Q: What does HSE06 on r2SCAN geometries give for an O atom (bonded to 3 Ga; 3.20 Å from the defect) at an O vacancy with one H 2.4 Å away (charge -1; as H on metal; the missing O was bonded to 2 Ga and 1 Zn; the metals nearest to the vacant site are Ga at 1.5 Å, Zn at 1.7 Å, Ga at 2.1 Å, Ga at 2.6 Å and Ga at 2.9 Å) in amorphous Ga-Zn oxide (Ga:Zn = 5:1) (remark: such values missed their lab check; a learned potential made the glass; metals trap two of the electrons; the sign means little, as η is near 1)?
A: The quadrupole coupling C_Q of ¹⁷O is 4.65 MHz.

Q: What does r2SCAN give for an O atom (bonded to 3 In and 1 Ga; 2.82 Å from the defect) at interstitial H (charge -1; as H on metal; nearest metals Ga at 1.7 Å, Ga at 1.9 Å, Ga at 2.8 Å, Ga at 2.9 Å and In at 3.3 Å) in a-In–Ga–Zn–O with cation ratio In:Ga:Zn = 3:2:1 (remark: such values missed their lab check; a learned potential made the glass; usually not the lowest form at this charge)?
A: The quadrupole coupling C_Q of ¹⁷O is 2.99 MHz and the field-gradient asymmetry η is 0.74.

Q: What does LAK on r2SCAN geometries give for an O atom (bonded to 1 In and 2 Ga; 3.25 Å from the defect) at an O vacancy (charge +2; the missing O was bonded to 2 In and 1 Ga; nearest metals In at 2.3 Å, Ga at 2.7 Å, In at 2.8 Å, Ga at 3.1 Å and Ga at 3.3 Å) in a-In–Ga–Zn–O with cation ratio In:Ga:Zn = 1:4:1 (remark: such values missed their lab check; a learned potential made the glass)?
A: The quadrupole coupling C_Q of ¹⁷O is 4.85 MHz.

Q: What does HSE06 on r2SCAN geometries give for an O atom (bonded to 2 In and 2 Zn; 3.38 Å from the defect) at an O vacancy (charge +2; the missing O was bonded to 1 In, 1 Ga and 1 Zn; nearest metals Ga at 1.8 Å, Zn at 2.1 Å, In at 2.4 Å, Zn at 3.3 Å and In at 3.4 Å) in amorphous In-Ga-Zn oxide (In:Ga:Zn = 5:1:3) (remark: such values missed their lab check; a learned potential made the glass)?
A: The quadrupole coupling C_Q of ¹⁷O is 2.56 MHz.